First-principles data

[HISS] ZrNi5As (space group P4/mmm): density of states N(E) averaged over approximately EF ± 0.4 eV = 0.299 states/eV per atom
[N12] TiO (space group P-62m), Ti-site Pb (3-fold site), 1 out of 18: density of states N(E) averaged over approximately EF ± 0.4 eV = 0.255 states/eV per atom
[HSE03] MnAu14Ge (space group Amm2): density of states N(E) averaged over approximately EF ± 0.4 eV = 0.307 states/eV per atom, electron spin polarization in an energy window around EF = -1.68 %, maximum spin magnetic moment on a single atom = 4.532 μB
[optPBE-vdW] Zr3PdNi3P4 (space group Pm): density of states N(E) averaged over approximately EF ± 0.4 eV = 0.364 states/eV per atom
[vdW-DF-C09] Sr7Ag3 (space group P63mc): density of states N(E) averaged over approximately EF ± 0.4 eV = 0.772 states/eV per atom
[optPBE-vdW] Nb13Au3 (space group Pmmm): density of states N(E) averaged over approximately EF ± 0.4 eV = 1.099 states/eV per atom
[rMS-RPBEl] PtAu4Ag (space group Cmc21): density of states N(E) averaged over approximately EF ± 0.4 eV = 0.360 states/eV per atom
[HSE06] Sc4RuIr3 (space group I4/mmm): density of states N(E) averaged over approximately EF ± 0.4 eV = 0.249 states/eV per atom
[HSE06] RuNi3Si4 (space group R3), neutral Si vacancy (next to 5 Ni, 2 Ru and 6 Si), periodic cell with 32 atoms: density of states N(E) averaged over approximately EF ± 0.4 eV = 0.214 states/eV per atom
[PBEsol] Fe2Co5Ge (space group Pbam), Si substituting for Ge, 1 in 4: density of states N(E) averaged over approximately EF ± 0.4 eV = 0.954 states/eV per atom, electron spin polarization in an energy window around EF = -12.15 %, total magnetization of the cell = 42.7 μB, maximum spin magnetic moment on a single atom = 2.578 μB
[r2SCAN+SOC] Y3GeTe2 (space group P-3m1), neutral H interstitial defect, periodic cell with 24 atoms: density of states N(E) averaged over approximately EF ± 0.4 eV = 0.300 states/eV per atom
[r2SCAN+rVV10] Zr5Ir3 (space group P63/mcm): density of states N(E) averaged over approximately EF ± 0.4 eV = 0.803 states/eV per atom
[sX-LDA] LaYZnAl (space group F-43m): density of states N(E) averaged over approximately EF ± 0.4 eV = 0.670 states/eV per atom
[SOGGA] Al6As5Se (space group C2/m): density of states N(E) averaged over approximately EF ± 0.4 eV = 0.283 states/eV per atom
[r2SCAN] CaLa2Ir (space group R3m), La-site Y (site 1 of 2), 1 out of 14: density of states N(E) averaged over approximately EF ± 0.4 eV = 0.953 states/eV per atom
[BEEF-vdW] ordered W0.5Mo4.5Ge3 (space group C2), neutral N interstitial defect, periodic cell with 32 atoms: density of states N(E) averaged over approximately EF ± 0.4 eV = 0.716 states/eV per atom
[LDA] Sc3MoN4 (space group P2/c): density of states N(E) averaged over approximately EF ± 0.4 eV = 0.203 states/eV per atom
[r2SCAN+SOC] ZrTa2Nb3 (space group P4/mmm), neutral N interstitial defect, periodic cell with 24 atoms: density of states N(E) averaged over approximately EF ± 0.4 eV = 1.238 states/eV per atom
[HSE06] Co3NiSi2 (space group Pmn21), neutral Si vacancy (next to 8 Co and 2 Ni), 24-atom cell: density of states N(E) averaged over approximately EF ± 0.4 eV = 0.246 states/eV per atom, electron spin polarization in an energy window around EF = -0.44 %, total magnetization of the cell = 16.27 μB, maximum spin magnetic moment on a single atom = 1.813 μB
[r2SCAN] IrCo6Pt (space group Pmmm), neutral Co vacancy (site 3 of 3), periodic cell with 32 atoms: density of states N(E) averaged over approximately EF ± 0.4 eV = 0.931 states/eV per atom, electron spin polarization in an energy window around EF = -57.80 %, total magnetization of the cell = 48.04 μB, maximum spin magnetic moment on a single atom = 2.035 μB
[PBEsol] Ni5ZnP (space group P4/mmm), Te substituting for P, 1 in 4: density of states N(E) averaged over approximately EF ± 0.4 eV = 0.927 states/eV per atom
[r2SCAN] Pt5GaP (space group P4/mmm): density of states N(E) averaged over approximately EF ± 0.4 eV = 0.195 states/eV per atom
[HSE06] In2Ga2N3As (space group R3m): density of states N(E) averaged over approximately EF ± 0.4 eV = 0.053 states/eV per atom
[r2SCAN] SnSb11 (space group P3m1), neutral Sn vacancy, periodic cell with 48 atoms: density of states N(E) averaged over approximately EF ± 0.4 eV = 0.312 states/eV per atom
[vdW-DF3-opt1] Hf4MoGe3 (space group C2/c): density of states N(E) averaged over approximately EF ± 0.4 eV = 0.564 states/eV per atom
[r2SCAN] GdFe2 (space group Fd-3m), neutral Gd vacancy, periodic cell with 24 atoms: density of states N(E) averaged over approximately EF ± 0.4 eV = 0.892 states/eV per atom, electron spin polarization in an energy window around EF = -59.42 %, total magnetization of the cell = 82.36 μB, maximum spin magnetic moment on a single atom = 6.540 μB
[r2SCAN] Mg2Pt3Si (space group R-3m), Pb substituting for Mg, 1 in 8: density of states N(E) averaged over approximately EF ± 0.4 eV = 0.312 states/eV per atom
[PBEsol] Hf2Co6B (space group P4/mmm), Hf-site Zr, 1 out of 8: density of states N(E) averaged over approximately EF ± 0.4 eV = 0.905 states/eV per atom, electron spin polarization in an energy window around EF = -37.48 %, total magnetization of the cell = 10.17 μB, maximum spin magnetic moment on a single atom = 0.659 μB
[r2SCAN-L] La8Rh5Co (space group I-4), Rh-site Ag (site 1 of 2), 1 out of 10: density of states N(E) averaged over approximately EF ± 0.4 eV = 0.644 states/eV per atom
[LDA] TaNb2MoS8 (space group P-6m2): density of states N(E) averaged over approximately EF ± 0.4 eV = 0.543 states/eV per atom, maximum spin magnetic moment on a single atom = 0.000 μB
[HSE06] Hf2MnPd9 (space group P4/mmm), Hf-site Nb, 1 out of 4: density of states N(E) averaged over approximately EF ± 0.4 eV = 0.198 states/eV per atom, electron spin polarization in an energy window around EF = 8.09 %, total magnetization of the cell = 9.185 μB, maximum spin magnetic moment on a single atom = 4.534 μB
[vdW-DF-C09] VS2 (space group P63mc), Bi substituting for V, 1 in 8: density of states N(E) averaged over approximately EF ± 0.4 eV = 0.607 states/eV per atom, electron spin polarization in an energy window around EF = 18.58 %, total magnetization of the cell = 3.864 μB, maximum spin magnetic moment on a single atom = 0.991 μB